According to r²SCAN+rVV10, the reaction N-Zr(NEtMe)3* + N2H4 → N-Zr(NEtMe)2(NHNH2)* + HNEtMe (co-reactant's ligand exchange; following N-H* + Zr(NEtMe)4 → N-Zr(NEtMe)3* + HNEtMe; the grafted Zr is bonded to one NH and one NH2 of the surface) on (0001) surface of β-Si3N4 covered with NH2 (6.0 nm⁻²) and NH (6.0 nm⁻²) (A_cell = 1.50 nm²) (remark: includes a rearrangement of the surface) has a zero-point correction to the adsorption energy before reaction of 0.04 eV.